Calculated properties

[HISS] ordered In0.6Ga0.4As0.6Sb0.4(100) (No. 44), 8.6 Å film: electron affinity = 3.72 eV
[hybrid DFT (HSE06)] UB2 (P6/mmm), (10-11) surface, 11.0 Å film: theoretical band gap = 0.00 eV [measured: bulk UB2 (P6/mmm): band gap 0 eV (a metal, no gap)]